DFT results

According to r2SCAN meta-GGA, stannite Cu$_{2}$HgSnSe$_{4}$ in I-42m, tetragonal (+1.2% (001) biaxial strain) has an ε$_{zz}$ (z normal to the (001) plane) of -1.629 %. At the HSE06 hybrid DFT level, Ag2Li2TiS4 in I-42m shows a computed band-gap energy of 2.95 eV. According to r2SCAN meta-GGA, ordered Sn$_{0.2}$Ge$_{0.8}$S in Immm, orthorhombic has a formation enthalpy of -0.18 eV/atom. At the HSE06 hybrid DFT level, Y3Cu4As4 in Immm shows a computed band-gap energy of 0.00 eV. According to GGA-PBEsol, Co$_{4}$In$_{3}$Sn$_{2}$Sb in P3m1, trigonal has a computed band-gap energy of 0.00 eV. According to PBEsol+DMFT, Nb$_{3}$S$_{2}$Te$_{4}$ in P3m1, trigonal has a computed band-gap energy of 0.00 eV. According to DFT-LDA, CrFe$_{5}$Al$_{4}$ in P4/mmm, tetragonal has a DOS near E$_{F}$ (about ±0.2 eV) of 1.032 states/eV per atom, a spin polarization ratio near the Fermi energy of -31.53 %, a largest on-site spin moment of 0.599 μB, a magnetocrystalline anisotropy energy (positive for an easy axis) of 0.004 meV/atom, a MAE density (easy axis if positive) of 0.065 MJ/m³ and a m$_{L}$ (most magnetic element) of 0.018 μB. According to HSE03, TaWV$_{2}$C$_{4}$ in C2/m, monoclinic has a volume per atom of 9.7 Å^3/atom.